Calculated properties

| formula | symmetry | functional | remark | formation energy referenced to the C2/m phases of Nb2O5 and V2O5 [meV/atom] |
|---|---|---|---|---|
| niobium vanadium oxide NbV3O10 | P1 | LDA+U | doubtful: it includes the strain energy of another functional's geometry | 13.93 |